Calculations on a two-dimensional structure of CrSnTe<sub>3</sub> with revTPSS yield a magnetization M of 0.60 μB per atom.